Calculated properties

crystal & space group & system & experiment & theory & remark & net moment [μB per atom] \\
\hline
Y3Co2Ga intermetallic & P4/mmm & under biaxial strain of -2.25% in the (001) plane & - & r2SCAN+SOC & - & 0.21 \\
TiCo2Ge & Fm-3m & -1% biaxial strain in the (110) plane & unstrained TiCo2Ge (Fm-3m): saturation moment per atom 0.5 μB (low temperature compared to Tc, SQUID magnetometry) & r2SCAN+SOC & - & 0.50 \\
calcium vanadium oxide CaV2O5 & Pmmn & - & - & r2SCAN meta-GGA & - & 0.00 \\
CaFeS2O8 & C2/m & - & - & HSE06 hybrid DFT & - & 0.33 \\
LiMn3S4F2 & P-3m1 & uniaxial strain ∥ [11-20]: +2%, transverse dimensions constant & - & r2SCAN meta-GGA & - & 1.20 \\
WCo5 & P-62m & - & - & mBEEF & - & 0.99 \\
Mn2Pt3Cu intermetallic & P4/mmm & - & - & HSEsol & - & 0.00 \\
titanium vanadium molybdenum oxide TiV2MoO6 & R3 & under biaxial strain of +1.2% in the (11-20) plane & - & DFT (PBEsol) & - & 0.21 \\
Hf5Co3 & P4/mmm & - & - & r2SCAN meta-GGA & - & 0.36 \\
cadmium chromium fluoride CdCrF6 & R-3 & - & - & HSE06 hybrid DFT & - & 0.25 \\
TiAg2Au & I4/mmm & - & - & PBEsol+SOC & - & 0.10 \\
CrMn2Ni intermetallic & Fm-3m & under biaxial strain of +3.6% in the (001) plane, other dimensions fixed & - & PBEsol+SOC & doubtful & 1.07 \\
alpha-MoCl3 & - & - & - & rVV10 & - & 0.00 \\
iron oxide Fe3O4 & Fd-3m & under an applied pressure of 5 GPa & Fe3O4 (Fd-3m) at ambient pressure: saturation moment per atom 0.6 μB (0 K) & SOGGA11 & - & 0.86 \\
L12 PtNi3 & Pm-3m & - & saturation moment per atom 0.415 μB (Cu3Au type, 0 K, ordered state) & DFT-LDA & - & 0.52 \\
CsCl-type CoFe & - & - & saturation moment per atom 2.35 μB (CuZn type, 0 K, ordered state) & DFT (PBEsol) & - & 2.21 \\
MgMn3SeTe3 & C2 & - & - & r2SCAN meta-GGA & - & 0.00 \\
V2ZrS5Te & P3m1 & constrained to the V2MoS5Te lattice & - & HSE06+D3(BJ) & - & 0.24 \\
O & P4_2/mnm & under an applied pressure of 4.5 GPa & - & r2SCAN+SOC & - & 1.00 \\
lanthanum manganese zinc nitride La2MnZnN & P4/mmm & - & - & v2-sregTM & - & 0.00 \\
nickel gallium fluoride NiGaF6 & R-3 & - & - & HSE06 hybrid DFT & doubtful: a missing or small moment may come from starting with too little spin, or none & 0.12 \\
calcium manganese fluoride CaMnF6 & R-3 & under biaxial strain of +0.5% in the (0001) plane & - & HSE06 hybrid DFT & - & 0.38 \\
L21 MnFe2Ga & Fm-3m & - & - & OFR2 & not the ground state & 0.51 \\
Mg3Er intermetallic & Fm-3m & - & - & SOGGA & - & 0.62 \\
CsFeF6 & R-3m & - & - & LDA+U & - & 0.38 \\
Mn8SeTe7 & P3m1 & on the lattice of Zn8SeTe7 & - & DFT (PBEsol) & - & 2.37 \\
Co2GaGe & Fm-3m & +3% biaxial strain in the (001) plane & - & TM & - & 0.33 \\
cesium nickel oxide Cs2NiO2 & I4/mmm & - & - & PBEsol+SOC & - & 0.40 \\
RhNi3 intermetallic & I4/mmm & - & - & r2SCAN+rVV10 & - & 0.83 \\
Mn3Ni2 intermetallic & P4/mmm & - & - & DFT-LDA & doubtful & 1.76 \\
MgMnCo2 intermetallic & P4/mmm & under biaxial strain of -2.25% in the (001) plane, other dimensions fixed & - & HSE06 hybrid DFT & doubtful: it relaxed to a cell whose proportions differ from the given one's by over 8% & 1.88 \\
LaTi2Mn3 intermetallic & P4/mmm & - & - & r2SCAN meta-GGA & doubtful & 1.23 \\